DFT results

MgGeN2 (I-42d) by DFT (r2SCAN) (remark: without LO-TO splitting) -> highest zone-center phonon frequency 754 cm-1
B<sub>3</sub>As<sub>2</sub>Sb (P3m1, No. 156) by DFT (PBEsol) (remark: without LO-TO splitting) -> highest zone-center phonon frequency 694 cm-1
RhAsSe (P213), +1.5% biaxial strain in the (111) plane, other dimensions held by DFT-LDA -> calculated smallest direct gap 1.195 eV
NbS<sub>2</sub> (R-3m, No. 166) by rVV10 -> volume 20 Å³/atom